DFT results

Bi7O5F11 (C2) by r2SCAN (remark: signs depend on the cell's orientation) → piezoelectric stress coefficient (e14) -0.22 C/m², piezoelectric stress coefficient (e16) -0.06 C/m², piezoelectric stress coefficient (e21) -0.08 C/m², piezoelectric stress coefficient (e22) -0.09 C/m², piezoelectric stress coefficient (e23) -0.11 C/m², piezoelectric stress coefficient (e25) -0.11 C/m²
monoclinic yttrium metaphosphate (Cc) by r2SCAN (remark: signs depend on the cell's orientation) → piezoelectric stress coefficient (e11) -0.11 C/m², piezoelectric stress coefficient (e12) -0.19 C/m², piezoelectric stress coefficient (e13) -0.12 C/m², piezoelectric stress coefficient (e15) -0.02 C/m², piezoelectric stress coefficient (e24) 0.16 C/m², piezoelectric stress coefficient (e26) 0.09 C/m²
orthorhombic HgBeTe2 (Pmc21) by r²SCAN+rVV10 and r²SCAN (remark: signs depend on the cell's orientation) → piezoelectric stress coefficient (e15) -0.06 C/m², piezoelectric stress coefficient (e24) -0.09 C/m², piezoelectric stress coefficient (e31) -0.07 C/m², piezoelectric stress coefficient (e32) -0.08 C/m², piezoelectric stress coefficient (e33) -0.01 C/m²
BaHfGe2O7 (C2) by r2SCAN (remark: signs depend on the cell's orientation) → piezoelectric stress coefficient (e14) -0.01 C/m², piezoelectric stress coefficient (e16) 0.50 C/m², piezoelectric stress coefficient (e21) -0.19 C/m², piezoelectric stress coefficient (e22) -0.42 C/m², piezoelectric stress coefficient (e23) -0.35 C/m², piezoelectric stress coefficient (e25) 0.02 C/m²
cubic boron arsenide by r2SCAN (remark: signs depend on the cell's orientation) → piezoelectric stress coefficient (e14) -0.19 C/m²
orthorhombic barium zinc fluoride (Cmc21) by r2SCAN (remark: signs depend on the cell's orientation) → piezoelectric stress coefficient (e15) 0.06 C/m², piezoelectric stress coefficient (e24) 0.47 C/m², piezoelectric stress coefficient (e31) 0.00 C/m², piezoelectric stress coefficient (e32) -0.27 C/m², piezoelectric stress coefficient (e33) -0.68 C/m²
rhombohedral BiAlO3 by r2SCAN (remark: signs depend on the cell's orientation) → piezoelectric stress coefficient (e15) 4.34 C/m², piezoelectric stress coefficient (e22) 1.07 C/m², piezoelectric stress coefficient (e31) 2.57 C/m², piezoelectric stress coefficient (e33) 4.57 C/m²
Ag2HgI4 (P-42m) by r²SCAN+rVV10 and r²SCAN (remark: signs depend on the cell's orientation) → piezoelectric stress coefficient (e14) -0.34 C/m², piezoelectric stress coefficient (e36) -0.33 C/m²
monoclinic PZT 50/50 (Cm) by r2SCAN (remark: signs depend on the cell's orientation) → piezoelectric stress coefficient (e31) 3.86 C/m², piezoelectric stress coefficient (e32) -1.32 C/m², piezoelectric stress coefficient (e33) -6.59 C/m², piezoelectric stress coefficient (e35) 3.76 C/m²
triclinic AgPd(BF4)F2 (P1) by r2SCAN (remark: signs depend on the cell's orientation) → piezoelectric stress coefficient (e21) 0.19 C/m², piezoelectric stress coefficient (e22) 0.30 C/m², piezoelectric stress coefficient (e23) -0.19 C/m², piezoelectric stress coefficient (e24) -0.22 C/m², piezoelectric stress coefficient (e25) -0.09 C/m², piezoelectric stress coefficient (e26) 0.05 C/m²
LaMgCuP2 (P3m1) by r2SCAN (remark: signs depend on the cell's orientation) → piezoelectric stress coefficient (e15) -0.58 C/m², piezoelectric stress coefficient (e22) 0.48 C/m², piezoelectric stress coefficient (e31) -0.21 C/m², piezoelectric stress coefficient (e33) 1.06 C/m²
Sr3Co2TaO9 (C2) by r²SCAN+U and HSE06 (remark: signs depend on the cell's orientation) → piezoelectric stress coefficient (e34) 2.00 C/m², piezoelectric stress coefficient (e36) 1.92 C/m²